Computed values

Formula	Symmetry	Case	Functional	Result
Ba2Sr2Ca2H7Cl4F	Pmm2	(001) facet	r²SCAN	surface energy 0.19 J/m2
Cs2Cd2O3	P2_1/c	-	SCAN	volume 20.5 Å³/atom
ordered Mg0.5Zn0.5Te	Pna2_1	Sb_Te center	the study of a defect (r2SCAN, against HSE06's band edges, with one trapped carrier's self-interaction removed)	defect's formation energy in mid-gap, under the growth that favours it 0.58 eV
Tl4Ca8FeTiNb10O39	P1	-	r2SCAN+U	formation energy -2.92 eV/atom
ordered In0.5Ga0.5As	Pmn2_1	(110) facet	r2SCAN+rVV10	surface energy 0.62 J/m2
Bi4Si3O12	I-43d	neutral O vacancy, O-rich	r²SCAN	formation energy 4.96 eV
Mg2GeTe4	Fd-3m	-	r2SCAN+rVV10	bulk modulus 46 GPa
Mg3Ti4ReN8	R-3m	-	r²SCAN	bulk modulus 244 GPa
LaB2C	R-3m	-	r²SCAN	volume 13.0 Å³/atom
K3Nb3O6(BO3)2	Pmc2_1	-	r²SCAN	magnetic moment 0.00 μB/atom
SrBe4O5	P2_1/c	-	r²SCAN	magnetic moment 0.00 μB/atom
Li2Cu2SiTe3Se	Pmn21	interstitial H	r2SCAN, against HSE06's band edges	defect's donor level, below the conduction-band bottom 1.09 eV; defect's deepest level, from the nearer band edge 0.54 eV; defect's acceptor level, above the valence-band top 0.54 eV; formation energy of interstitial H⁺ at the valence-band top 1.15 eV
Ti2IrPd2	I4/mmm	(110) facet	r²SCAN	work function 4.34 eV
CuSb	P6_3/mmc	(10-10) facet	RPBE	adsorption energy of O by RPBE 1.56 eV
LiBaAgSiO4	I-4	-	r²SCAN	volume 13.3 Å³/atom
Sr2ZnHfO5	Ima2	-	HSE	calculated band gap 4.57 eV